First-principles data

According to optPBE-vdW, Ag5Se4 (No. 87) has an electronic density of states near the Fermi level (within about 0.4 eV) of 0.476 states/eV per atom.

At the hybrid DFT (HSE06) level, Ca substituting for Sr in Sr2Pt3AgAl4 (P-4m2) (1 in 8) shows an electronic density of states near the Fermi level (within about 0.4 eV) of 0.429 states/eV per atom.

At the DFT (PBEsol) level, B5N4As (Imm2) shows an electronic density of states near the Fermi level (within about 0.4 eV) of 0.042 states/eV per atom.

According to hybrid DFT (HSE06), the neutral hafnium vacancy (V_Hf) (site 3 of 3) in Hf5Ti2C7 (No. 2) (42 atoms/cell) has an electronic density of states near the Fermi level (within about 0.4 eV) of 0.201 states/eV per atom.

At the hybrid DFT (HSE06) level, a selenium atom occupying a phosphorus lattice site (Se_P) in Zr5Pb3P (No. 193) (1 in every 4 substituted) shows an electronic density of states near the Fermi level (within about 0.4 eV) of 0.400 states/eV per atom.

At the hybrid DFT (HSE06) level, neutral interstitial gold (Au_i) in La2Au6Al (No. 164) (27 atoms/cell) shows an electronic density of states near the Fermi level (within about 0.4 eV) of 0.406 states/eV per atom.

According to r2SCAN+SOC, the neutral silver vacancy (V_Ag) (site 2 of 2) in Ag2CuInS4 (No. 82) (32 atoms/cell) has an electronic density of states near the Fermi level (within about 0.4 eV) of 0.691 states/eV per atom.

At the HISS level, Ni6Ag2SnPb11 (Pm) shows an electronic density of states near the Fermi level (within about 0.4 eV) of 0.361 states/eV per atom.

According to HSE12, a lanthanum atom occupying a strontium lattice site (La_Sr) in SrPt2Zn3 (No. 191) (1 in every 6 substituted) has an electronic density of states near the Fermi level (within about 0.4 eV) of 0.308 states/eV per atom.

At the DFT (PBEsol) level, a gallium atom occupying an aluminum lattice site (Ga_Al) in CrPt2Al (No. 123) (with 25% gallium) shows an electronic density of states near the Fermi level (within about 0.4 eV) of 0.598 states/eV per atom, a spin polarization around the Fermi energy of 41.05 %, a M_tot per cell of 14.23 μ_B and a highest spin magnetic moment among all atomic sites of 3.125 μ_B.

According to DFT (r2SCAN), a neutral In-on-Au antisite in Pd2Au3AgIn3 (P-62m) (27-atom cell) has an electronic density of states near the Fermi level (within about 0.4 eV) of 0.314 states/eV per atom.

According to DFT (PBEsol), Hf4CN (No. 109) has an electronic density of states near the Fermi level (within about 0.4 eV) of 0.490 states/eV per atom.

According to DFT (r2SCAN), the neutral tantalum vacancy (V_Ta) (next to 4 Mo, 4 Ta and 6 W) in Ta3W2Mo (No. 6) (36 atoms/cell) has an electronic density of states near the Fermi level (within about 0.4 eV) of 0.733 states/eV per atom.

According to optB88-vdW, neutral carbon at an interstitial site (C_i) in Ti6GaSn2 (No. 157) (27 atoms/cell) has an electronic density of states near the Fermi level (within about 0.4 eV) of 0.961 states/eV per atom.

At the hybrid DFT (HSE06) level, a neutral Hf vacancy (site 1 of 2) in Hf4CuGaC2 (P-6m2) (32-atom cell) shows an electronic density of states near the Fermi level (within about 0.4 eV) of 0.414 states/eV per atom.

According to DFT (PBEsol), Al substituting for Ga in rock-salt GaTe (Fm-3m) (1 in 27) (remark: doubtful) has an electronic density of states near the Fermi level (within about 0.4 eV) of 0.446 states/eV per atom.

At the hybrid DFT (HSE06) level, a zirconium atom occupying a niobium lattice site (Zr_Nb) (6-fold site) in Nb3Si2 (No. 127) (1 in every 18 substituted) shows an electronic density of states near the Fermi level (within about 0.4 eV) of 0.428 states/eV per atom.

At the SG4 level, Cd substituting for In in Ta3In (Pm-3n) (1 in 8) shows an electronic density of states near the Fermi level (within about 0.4 eV) of 1.223 states/eV per atom.

According to DFT (PBEsol), the neutral nitrogen vacancy (V_N) (next to 6 Zr) in YZr3N4 (No. 221) (32 atoms/cell) has an electronic density of states near the Fermi level (within about 0.4 eV) of 0.304 states/eV per atom.

At the BEEF-vdW level, Nb5Mn (No. 123) shows an electronic density of states near the Fermi level (within about 0.4 eV) of 1.010 states/eV per atom.

At the OFR2 level, a hafnium atom occupying a tungsten lattice site (Hf_W) (site 2 of 2) in W4Mo3C7 (No. 187) (with 25% hafnium) shows an electronic density of states near the Fermi level (within about 0.4 eV) of 0.328 states/eV per atom.

At the DFT (PBEsol) level, Ba substituting for La in LaYbS3 (Cmcm) (1 in 6) shows an electronic density of states near the Fermi level (within about 0.4 eV) of 2.696 states/eV per atom.

At the r2SCAN+rVV10 level, a calcium atom occupying an yttrium lattice site (Ca_Y) in AlB2-type yttrium diboride (No. 191) (1 in every 8 substituted) shows an electronic density of states near the Fermi level (within about 0.4 eV) of 0.293 states/eV per atom.

At the DFT (r2SCAN) level, neutral hydrogen at an interstitial site (H_i) in Mg3Pd2Ag3 (No. 189) (24 atoms/cell) shows an electronic density of states near the Fermi level (within about 0.4 eV) of 0.304 states/eV per atom.

According to DFT (r2SCAN), ScCu5 (No. 216) has an electronic density of states near the Fermi level (within about 0.4 eV) of 0.521 states/eV per atom.

At the DFT (LDA) level, a silver atom occupying a palladium lattice site (Ag_Pd) in Pd6Cu2B (No. 225) (1 in every 24 substituted) (remark: doubtful) shows an electronic density of states near the Fermi level (within about 0.4 eV) of 0.604 states/eV per atom.

At the DFT (r2SCAN) level, a neutral aluminum-on-niobium antisite defect (Al_Nb) in TiNbCo5Al (No. 25) (32 atoms/cell) (remark: doubtful) shows an electronic density of states near the Fermi level (within about 0.4 eV) of 0.621 states/eV per atom, a spin polarization around the Fermi energy of -39.87 %, a M_tot per cell of 7.853 μ_B and a highest spin magnetic moment among all atomic sites of 1.342 μ_B.

According to AM05, an iron atom occupying a platinum lattice site (Fe_Pt) in L12 PtCu3 (with 25% iron) has an electronic density of states near the Fermi level (within about 0.4 eV) of 0.542 states/eV per atom, a spin polarization around the Fermi energy of -42.53 %, a M_tot per cell of 3.189 μ_B and a highest spin magnetic moment among all atomic sites of 2.835 μ_B.

According to rSCAN, the neutral palladium vacancy (V_Pd) in PdIn2 (No. 140) (24 atoms/cell) has an electronic density of states near the Fermi level (within about 0.4 eV) of 0.416 states/eV per atom.

At the DFT (PBEsol) level, Co3IrAl4 (No. 229) shows an electronic density of states near the Fermi level (within about 0.4 eV) of 0.426 states/eV per atom.

According to DFT (PBEsol), Sc4Pd3In (No. 166) has an electronic density of states near the Fermi level (within about 0.4 eV) of 0.718 states/eV per atom.

At the hybrid DFT (HSE06) level, the neutral ruthenium vacancy (V_Ru) (11-fold site) in ZrRu6P4 (No. 187) (33 atoms/cell) shows an electronic density of states near the Fermi level (within about 0.4 eV) of 0.285 states/eV per atom.